Crystal  System  Functional  Remark  Infrared intensity (per cell, field normal to the surface) [km/mol]
amorphous SiO2 surface carrying 4.1 × 10¹⁴ OH/cm²  band of the Hf-O stretch of OH bonded to Hf (mixed with the motion of the slab's own bonds; the higher in wavenumber of 2 such; one mode per cell) at the reacting site before the step O-H* + O-Hf(OH)3* → (O)2Hf(OH)2* + H2O (earlier: HfCl4 binds at O-H and loses Cl as HCl, then H2O replaces the grafted group's Cl with OH, releasing HCl (three times)), 1.5 nm² surface cell  PBEsol  not checked against measurements; one small patch, and a learned potential made the glass; less sure, as it couples to atoms that were held  210